First-principles data

compound	symmetry	theory	result
Na3Cr2SbS6	C2/m	DFT-r2SCAN	absolute value of the spin moment μS at the Cr site (SOC included) 2.82 μB; total spin moment (SOC included) 6.00 μB per formula unit
Pd6Zn5In	No. 65	DFT-r2SCAN	5p orbital population per In atom (occupied states) 2.6; In 5p-band center vs. EF (occupied states) -3.91 eV
RhPt2Ag	No. 166	DFT-r2SCAN	average volume per atom 15.3 Å³/atom
Li2CaGeCl6	No. 15	r2SCAN+rVV10	Li–Cl nearest-neighbor distance 2.33 Å; Ge–Cl nearest-neighbor distance 2.43 Å; Ca–Cl nearest-neighbor distance 2.70 Å
C11H14N2O7S	No. 4	r2SCAN+rVV10	H–O nearest-neighbor distance 0.97 Å; H–N nearest-neighbor distance 1.04 Å; C–H nearest-neighbor distance 1.08 Å; C–O nearest-neighbor distance 1.23 Å; C–N nearest-neighbor distance 1.36 Å; O–S nearest-neighbor distance 1.44 Å
CeIn2GaI6	No. 146	r2SCAN+U	enthalpy of formation -0.94 eV/atom
Y3SeS2	No. 164	DFT-r2SCAN	worst-axis resistivity scaling figure of merit ρ0 × λ 13.9 ×10⁻¹⁶ Ω m²
Sc4In3Al	P4/mmm	DFT-r2SCAN	mean Bader atomic volume of scandium 13.6 Å3; mean Bader atomic volume of indium 30.1 Å3; mean Bader atomic volume of aluminum 27.5 Å3
Cr2Ni5Ru	No. 71	DFT-r2SCAN	450 nm reflectance 64 %; 550 nm reflectance 64 %; 633 nm reflectance 64 %; 650 nm reflectance 65 %
Cu2AsS3	No. 36	DFT-r2SCAN	unscreened free-carrier plasma energy ħω_p 2.38 eV; lowest principal unscreened plasma frequency 1.89 eV; lowest-energy plasmon 8.92 eV; solar-weighted absorptance of an optically thick sample 71 %; luminous transmittance T_lum for a 10 nm thin film 71 %; hyperbolic bandwidth 0.00 eV
MnP2O7	P21/c	r2SCAN+U	3d orbital population per Mn atom (occupied states) 4.7; normalized first moment of the occupied Mn 3d projected density of states about the VBM -4.17 eV; 3p orbital population per P atom (occupied states) 1.1; normalized first moment of the occupied P 3p projected density of states about the VBM -5.40 eV; 2p orbital population per O atom (occupied states) 5.0; normalized first moment of the occupied O 2p projected density of states about the VBM -3.02 eV
C12H16Cl2N2Si	No. 2	r2SCAN+rVV10	principal component of the electric field gradient at the chlorine site 12.8 ×10²¹ V/m²; asymmetry parameter of the electric field gradient at Cl 0.03; magnitude of the Cl quadrupole coupling constant 25.4 MHz; highest NQR transition frequency for Cl 12.7 MHz